Simulation summary

formula  space group  theory  result
Sr2SnBi4  I4/mmm  r²SCAN+rVV10  states at Fermi level with spin-orbit coupling 0.48 per eV per atom
Ti6TaIn  R-3m  r2SCAN meta-GGA  states at Fermi level with spin-orbit coupling 1.00 per eV per atom
Y12Rh6Bi  Im-3  r2SCAN meta-GGA  states at Fermi level with spin-orbit coupling 0.70 per eV per atom
Sc2TiSnN  P4/mmm  r2SCAN meta-GGA  states at Fermi level with spin-orbit coupling 0.44 per eV per atom
Zr6AuSb2  P-62m  r2SCAN meta-GGA  states at Fermi level with spin-orbit coupling 0.61 per eV per atom
RbTl2CuBr5  I4cm  r²SCAN+U+rVV10  states at Fermi level with spin-orbit coupling 0.43 per eV per atom
SmIr3B2  P6/mmm  r2SCAN meta-GGA  states at Fermi level with spin-orbit coupling 0.32 per eV per atom
V4GaC2Sb  P-6m2  r2SCAN meta-GGA  states at Fermi level with spin-orbit coupling 0.53 per eV per atom
TiAg3Au6  P21/m  r2SCAN meta-GGA  states at Fermi level with spin-orbit coupling 0.35 per eV per atom
W2Si  I4/mcm  r2SCAN meta-GGA  states at Fermi level with spin-orbit coupling 0.56 per eV per atom; cohesive energy with spin-orbit coupling 6.73 eV/atom
Th6OsCl15  Im-3m  r²SCAN+rVV10  states at Fermi level with spin-orbit coupling 0.33 per eV per atom
LiVPt6  P4/mmm  r2SCAN meta-GGA  states at Fermi level with spin-orbit coupling 0.83 per eV per atom; cohesive energy with spin-orbit coupling 5.13 eV/atom